Computed values

alpha-gallium nitride, (B_{Ga} + Li_{i}) complex | HSE06 | E_bind (B_{Ga}^{0} + Li_{i}^{+} → (B_{Ga}–Li_{i})^{+}, positive = bound) 0.21 eV
K3VO3S (P21/m) | r²SCAN with HSE06 band edges (remark: only lower bounds) | n-type doping limit (E_CBM − EF) 0.18 eV
(010) Sn2WO5 surface (P21/c), terminated by O over Sn | r²SCAN+rVV10 | surface energy σ 0.20 J/m²
(101) Mg2HgCdSe4 surface (I-42m), terminated by half a plane of Hg over Se | r²SCAN+rVV10 | average surface formation energy 0.70 J/m² | energy of occupied surface states above the valence band maximum 0.96 eV | mean tensile surface stress averaged over in-plane directions 0.1 N/m